First-principles data

## bare m-ZrO2(-111) with adsorbed BH3, coverage 0.75 per nm², intact
ωB97M-V//r²SCAN+rVV10 results
remark: not checked against measurements
energy of adsorption from half an isolated B2H6 molecule: -1.34 eV

## CO2 adspecies on the Al termination of CuAl2(001) (theta phase)
detailed balance with unit sticking on optB88-vdW//rev-vdW-DF2 results
remark: the same calculation in rev-vdW-DF2 missed its lab check on binding energies
log10 k_des (s⁻¹) at 200 °C: 0.1
log10 k_des (s⁻¹) at 300 °C: 2.9
log10 k_des (s⁻¹) at 400 °C: 4.9

## Sc-substituted wurtzite AlN (8.33% cation-site substitution), (0001) film at +2% biaxial strain, one quasi-random Al44Sc4N48 cell, single domain
r²SCAN+rVV10 results
remark: not checked against measurements
piezoelectric coefficient e33: 2.22 C m⁻²
piezoelectric coefficient e31: -0.54 C m⁻²
piezoelectric coefficient e15: -0.16 C m⁻²
effective piezoelectric stress coefficient e31,f of a clamped film: -1.47 C m⁻²

## amorphous oxide with a metal composition of In:Ga:Zn = 5:1:6, Zn atom (bonded to 4 O at 1.91 to 2.10 Å), defect-free, quenched sample 1
LAK on r²SCAN geometries results
remark: such values missed their lab check; a learned potential made the glass
QCC C_Q for Zn-67: 22.8 MHz

## gas-phase ion-pair formation e⁻ + PCl2(OiPr) → PCl2⁻ + OiPr⁺ (rearranged) + e⁻
B2GP-PLYP-D3(BJ)//ωB97X-D3(BJ) results
remark: not checked against measurements
0 K thermochemical threshold energy: 7.90 eV

## Ca5Ge3 in I4/mcm, r2SCAN structure
DFT-PBEsol results
remark: the structure isn't fully relaxed
average carrier speed at the Fermi level: 2.12 ×10⁵ m/s

## F on O's site in amorphous In-Ga-Zn oxide (In:Ga:Zn = 4:1:1), at an O site originally bonded to In at 2.08 Å, In at 2.12 Å, In at 2.13 Å, Fermi level at the conduction band minimum, against ½F2 and ½O2
HISS results
remark: a learned potential made the glass; not checked against measurements; one site in one model; the ion has left its site, so it's more like an interstitial near a neutral vacancy; includes a lasting rearrangement of the glass
E_f (q = -1): 0.08 eV

## bare NiSi(010), in the setting Pnma, whose b is the shortest axis, F atom (in F5Mo; bonded to Mo; one of 2 alike) of reacted MoF6 (split into F4Mo (on Ni and Si) and 2 × F (on Si)), coverage 0.89 per nm²
PBEsol ΔSCF on r²SCAN+rVV10 geometries results
remark: its lab check passed, but had no case like this; the thin slab distorts; the surface is metastable, as it has a lower form; other products may be lower
E_B(F 1s) (E_F = 0, calibrated to one experimental line): 683.70 eV